Crystal; Space group; Theory; Remark; Mixing energy relative to SrS3 and SrO3 in the Aea2 structure [meV atom⁻¹]
Sr2SO5; C2; DFT (PBEsol); doubtful: the cell and its end members may not have kept one structure; -283.0
SrS2O; Aea2; HSE06 hybrid DFT; doubtful: it includes the strain energy of another functional's geometry; 76.01